[DFT-LDA] ScTe2Sb3Se [R3m], -2% biaxial strain in the (10-10) plane (remark: doubtful): electronic DOS in a window of about ±0.2 eV centered on the Fermi energy = 0.175 states/eV per atom
[DFT (PBEsol)] Co2TaNb [P4/mmm] (remark: doubtful): electronic DOS in a window of about ±0.2 eV centered on the Fermi energy = 1.012 states/eV per atom, spin polarisation near the Fermi level = 3.81 %
[DFT (PBE)] Ni2CoFe [Pmm2], -3% biaxial strain in the (001) plane, other dimensions held: electronic DOS in a window of about ±0.2 eV centered on the Fermi energy = 0.694 states/eV per atom, spin polarisation near the Fermi level = -48.15 %, largest local magnetic moment (spin contribution) = 2.663 μ_B
[LAK] MoCrO6 [P4/mmm]: electronic DOS in a window of about ±0.2 eV centered on the Fermi energy = 0.412 states/eV per atom
[LAK] Ge2Ga2Te5 [P-3m1]: electronic DOS in a window of about ±0.2 eV centered on the Fermi energy = 0.345 states/eV per atom
[DFT (PBE)] Cu4PtCo2 [R3m], -1.2% biaxial strain in the (0001) plane: electronic DOS in a window of about ±0.2 eV centered on the Fermi energy = 0.752 states/eV per atom, spin polarisation near the Fermi level = -56.79 %, largest local magnetic moment (spin contribution) = 1.691 μ_B
[DFT (PBEsol)] SnBaSO6 [F-43m] (remark: doubtful): electronic DOS in a window of about ±0.2 eV centered on the Fermi energy = 0.276 states/eV per atom
[rev-vdW-DF2] MoTiTe4 [P-6m2]: electronic DOS in a window of about ±0.2 eV centered on the Fermi energy = 0.324 states/eV per atom
[DFT-LDA] HoB2 [P6/mmm], -2% biaxial strain in the (0001) plane (remark: doubtful): electronic DOS in a window of about ±0.2 eV centered on the Fermi energy = 3.508 states/eV per atom, spin polarisation near the Fermi level = -90.96 %
[DFT-LDA] Ga3InN3Sb [P3m1], -2.4% biaxial strain in the (0001) plane: electronic DOS in a window of about ±0.2 eV centered on the Fermi energy = 0.115 states/eV per atom, total energy per atom referenced to zero strain = 19.00 meV/atom, average of the two in-plane principal stresses (tension taken as positive) = -8.807 GPa
[AM05] WTiC2 [R-3m], on the lattice of ZrWC2: electronic DOS in a window of about ±0.2 eV centered on the Fermi energy = 0.370 states/eV per atom, average v_F = 5.202 10⁵ m/s
[rev-vdW-DF2] MoSi2-type AlAu2: electronic DOS in a window of about ±0.2 eV centered on the Fermi energy = 0.239 states/eV per atom, average v_F = 11.50 10⁵ m/s